compound  system  method  remark  harmonic vibrational frequency of the band's lowest mode [1/cm]  harmonic wavenumber of the highest mode in the band [1/cm]
amorphous SiO₂ surface carrying 4.1 × 10¹⁴ OH/cm²  band of the umbrella of CH3 bonded to Si (mixed with the twist of CH2 bonded to C and N; 3 modes per cell) at the reacting site after the step O-H* + SiMe3(NC4H8) → O-SiMe2(NC4H8)* + CH4, computational cell 1.5 nm² in area  r²SCAN+rVV10  such values missed their lab check in r2SCAN+rVV10; one small patch, and a learned potential made the glass; the product may have lower forms  1272  1280
clean (0001) surface of ruthenium  band of the rock of CH3 bonded to C (the 3rd highest in wavenumber of 4 such; 2 modes per cell) at the reacting site after the step ZnEt2 → ZnEt* + Et*, computational cell 1.0 nm² in area  r²SCAN+rVV10  such values missed their lab check in r2SCAN+rVV10; the product may have lower forms  990  996
H/Si(110) (H-capped everywhere but the reacting site)  band of the antisymmetric Ge-H stretch of GeH3 bonded to Ge (2 modes per cell) at the reacting site after the step Ge2H6(g) → Ge2H5* + H* (at two bonded surface atoms (bare Si and bare Si)), computational cell 1.3 nm² in area  r²SCAN+rVV10  the product may have lower forms  2147  2153
hydroxylated α-Al₂O₃(0001) surface with 15.3 bridging OH groups per nm²  band of the bend of CH bonded to two C and Ru (the 4th highest in wavenumber of 5 such; 2 modes per cell) at the reacting site after the step O-H* + RuCp2 → O-Ru(C5H5)* + CpH, computational cell 1.4 nm² in area  r²SCAN+rVV10  such values missed their lab check in r2SCAN+rVV10; the product may have lower forms  867  875
Ir(111), with a quarter layer of O in fcc hollows (2×2)  band of the antisymmetric C-H stretch of CH3 bonded to C (2 modes per cell) at the reacting site after the step Ru(EtCp)2 → C14H17Ru* + H* (Ru(EtCp)2 dissociates at a C-H bond of an ethyl's CH3), 1.0 nm² cell  r²SCAN+rVV10  such values missed their lab check in r2SCAN+rVV10; the product may have lower forms  3081  3102
β-Si3N4(0001) with 6.0 NH2 and 6.0 NH per nm²  band of the Si-N stretch of NH2 bonded to Si (mixed with the motion of the slab's own bonds; the higher in wavenumber of 2 such; 2 modes per cell) at the reacting site after the step Ru(chd)(CO)3 → Ru(chd)(CO)2* + CO (chd = 1,3-cyclohexadiene), 1.5 nm² cell  r²SCAN+rVV10  such values missed their lab check in r2SCAN+rVV10; the product may have lower forms  858  868
amorphous InGaZnO₄ surface carrying 6.9 × 10¹⁴ OH/cm²  band of the antisymmetric C-H stretch of CH3 bonded to C (4 modes per cell) at the reacting site before the step O-H* + O-SiH2(NEt2)* → (O)2SiH2* + HNEt2 (earlier: SiH2(NEt2)2 binds at O-H and loses NEt2 as HNEt2), computational cell 1.2 nm² in area  r²SCAN+rVV10  such values missed their lab check in r2SCAN+rVV10; one small patch, and a learned potential made the glass  3089  3111
hydroxylated hexagonal La₂O₃(0001) at a coverage of 10.0 OH per nm²  band of the bend of OH bonded to three La (mixed with the bend of OH bonded to Hf and two La; the 2nd highest in wavenumber of 4 such; 2 modes per cell) at the reacting site before the step O-H* + O-HfCl3* → (O)2HfCl2* + HCl (earlier: HfCl4 binds at O-H and loses Cl as HCl), computational cell 1.2 nm² in area  r²SCAN+rVV10  such values missed their lab check in r2SCAN+rVV10; one of several forms of this termination  615  630